Computed values

F-43m InP(110) on F-43m CdSe(110) was studied in r2SCAN+rVV10 with HSE06 band edges, where its Ev(InP) - Ev(CdSe) equals 0.355 eV and its Ec(InP) - Ec(CdSe) equals 0.347 eV.
tetragonal Mo3B2(100) on cubic calcium oxide (100) was studied in r2SCAN+rVV10 (remark: this method failed a lab check: work of separation), where its work per unit area to separate the interface into two free surfaces equals 1.42 J/m².
HfO2 (P4_2/nmc) was studied in r2SCAN+rVV10, where its work of adhesion to Ag(001) (r2SCAN+rVV10) equals 0.85 J/m², its interface energy with Ag(001) (r2SCAN+rVV10) equals 1.99 J/m² and its ratio of work of adhesion to work of cohesion for the interface with Ag(001) (DFT, r2SCAN+rVV10) equals 0.33.
Within r2SCAN+rVV10, hexagonal magnesium diboride (0001) on hexagonal niobium nitride (10-11), coincidence cell 4 is found to have a work per unit area to separate the interface into two free surfaces of 4.88 J/m², a closest atomic contact across the interface of 2.28 Å and a contact potential across the interface of 2.16 eV.
Within r2SCAN+rVV10, 1T'-MoTe2(001) on cubic magnesium sulfide (100) (remark: this method failed a lab check: work of separation) is found to have a work per unit area to separate the interface into two free surfaces of 0.283 J/m².
B4C (C2) was studied in hybrid DFT (HSE06), where its calculated lowest direct bandgap equals 3.99 eV. In experiments on B4C (icosahedral, R-3m), the band gap is 2.0 eV.
Within r2SCAN+rVV10, hexagonal cadmium selenide (10-10) on cubic cesium lead fluoride (100) is found to have a work per unit area to separate the interface into two free surfaces of 0.317 J/m², a closest atomic contact across the interface of 2.17 Å and an interface dipole of 1.26 eV.
Within r2SCAN+rVV10, P-6m2 GaSe(0001) on F-43m ZnS(111)A is found to have a work per unit area to separate the interface into two free surfaces of 0.177 J/m², a closest atomic contact across the interface of 3.41 Å and an interface dipole of -0.0539 eV.
Within r2SCAN+rVV10, two-layer CoBr2 (remark: this method failed a lab check: normal stiffness) is found to have an interlayer normal stiffness of 44.3 GPa/nm.
Pb on Si(110) was studied in DFT (r2SCAN), where its energy per unit interface area equals 0.835 J/m².
Within r2SCAN+rVV10, tetragonal iron platinum (001) on B2 TiRe(100) is found to have a work per unit area to separate the interface into two free surfaces of 5.07 J/m², a closest atomic contact across the interface of 2.37 Å and a contact potential across the interface of -0.236 eV.
trigonal tin disulfide (0001) on fergusonite gadolinium niobate (110) was studied in r2SCAN+rVV10, where its work per unit area to separate the interface into two free surfaces equals 0.411 J/m², its closest atomic contact across the interface equals 2.81 Å and its interface dipole equals 0.218 eV.
Within r2SCAN+rVV10, Tc2ScSiC (Cmcm) (partner: GaN(10-10)) is found to have a work of adhesion Wad on GaN(10−10) (r2SCAN+rVV10) of 2.38 J/m² and a wetting ratio Wad/2γ with GaN(10−10) (r²SCAN+rVV10) of 0.51.
Within r2SCAN+rVV10, kesterite Cu2ZnGeTe4(100) on tetragonal AlInP2(100) [zincblende (110)] is found to have a work per unit area to separate the interface into two free surfaces of 0.895 J/m², a closest atomic contact across the interface of 2.23 Å and an interface dipole of 0.372 eV.
Pna21 ZnGeN2(100) on 4H SiC(10-10), fit 2 was studied in r2SCAN+rVV10, where its work per unit area to separate the interface into two free surfaces equals 3.08 J/m², its closest atomic contact across the interface equals 1.65 Å and its interface dipole equals 0.111 eV.
rhombohedral Ca2PI(10-14) on cubic gallium arsenide (110) was studied in r2SCAN+rVV10, where its work per unit area to separate the interface into two free surfaces equals 0.525 J/m², its closest atomic contact across the interface equals 2.42 Å and its interface dipole equals -1.01 eV.
a cubic cobalt disilicide (111) contact on c-BN(110) was studied in r2SCAN+rVV10 with HSE06 band edges (remark: this method failed a lab check: a barrier's change between two metals on one substrate), where its electron injection barrier equals 2.72 eV and its hole injection barrier equals 3.07 eV.
rhombohedral RbNdS2(0001) on rhombohedral RbHoSe2(0001), coincidence cell 2 was studied in r2SCAN+rVV10, where its work per unit area to separate the interface into two free surfaces equals 1.20 J/m², its closest atomic contact across the interface equals 3.34 Å and its interface dipole equals -0.117 eV.
Within r2SCAN+rVV10, ruthenium(0001)/thortveitite-structured yttrium disilicate (110) (remark: this method failed a lab check: a work of adhesion's change between two substrates) is found to have a reversible work per unit area to separate the interface into two free surfaces of 1.22 J/m², a W_adh (upper limit 2 × metal surface energy) of 1.22 J/m² and an angle of contact of 129 °.
Within a dielectric-dependent hybrid + spin-orbit coupling, AgTaO3/La0.5Y0.5ScO3 on SrZr0.25Ti0.75O3(001) is found to have an Ev(AgTaO3) - Ev(La0.5Y0.5ScO3) of 0.676 eV, a calculated bandgap of AgTaO3 of 3.28 eV and a calculated bandgap of La0.5Y0.5ScO3 of 6.35 eV.
cubic argon(111) on monoclinic tantalum pentoxide (100) was studied in r2SCAN+rVV10, where its work per unit area to separate the interface into two free surfaces equals 0.151 J/m², its closest atomic contact across the interface equals 3.30 Å and its interface dipole equals -0.0828 eV.
Within hybrid DFT (HSE06), WO3 (Pnma) is found to have a calculated lowest direct bandgap of 3.60 eV. Experimentally, WO3 (P21/c) has a smallest direct gap of 3.5 eV (direct optical gap, photoelectrochemical).
Within r2SCAN+rVV10 with HSE06 band edges, tetragonal magnesium fluoride (110)/rhombohedral Ba3W2O9(11-23), coincidence cell 3 is found to have an Ev(MgF2) - Ev(Ba3W2O9) of -2.66 eV and an Ec(MgF2) - Ec(Ba3W2O9) of 2.05 eV.
Na in the Cu matrix (T = 550 K) was studied in DFT (r2SCAN), where its segregation free energy at grain boundaries (ΔF_seg) equals -0.758 eV, its most negative segregation energy equals -0.889 eV and its solute misfit volume equals 7.10 Å³.